Simulation summary

compound	symmetry	case	theory	result
CsAg2PS4	I222	-	HSE06	calculated direct band gap 2.55 eV
CaIn2Te4	I-4	-	r²SCAN+rVV10	volumetric mass density 5.10 g/cm³; energy above the convex hull of competing phases 87 meV/atom; crystal binding energy relative to isolated atoms 3.26 eV per atom
Cs2Li4Te2Se	I4/mmm	-	G0W0 with spin-orbit coupling	calculated bandgap energy 3.8 eV
Na2NiFeO4	P-1	start: r²SCAN	spin-polarised G0W0@r²SCAN	r²SCAN-based G₀W₀ offset of the lowest unoccupied d level above the conduction band edge 0.00 eV